We ran vdW-DF2 on ordered Rb0.5Na0.5InSi (P4mm) and found that its DOS within ~0.2 eV of EF is 0.293 states/eV per atom.